Calculated properties

## underdense amorphous InGaZnO4 of density 4.75 g/cm³, Ga atom (bonded to 4 O; 3.87 Å from the defect) at interstitial H (charge -1; as H on metal; nearest metals Ga at 1.6 Å, Zn at 2.4 Å, Ga at 3.3 Å, Zn at 3.4 Å and Zn at 3.5 Å)
r2SCAN meta-GGA results
remark: such values missed their lab check; a learned potential made the glass; usually not the lowest form at this charge
nuclear quadrupole coupling constant C_Q of ⁷¹Ga: 16.8 MHz
EFG asymmetry parameter η: 0.25